rev-vdW-DF2 gives the Ir(111) slab with a single Co-for-Ir substitution at 2.2 Å depth a vertical position of Co above the clean surface's outermost atoms of -2.20 Å, an off-center displacement of Co of 0.02 Å, a distance from the cobalt atom to its nearest iridium neighbor of 2.65 Å, a partial charge on Co from Bader analysis of 0.46 e and a greatest distance moved by a host atom of 0.07 Å.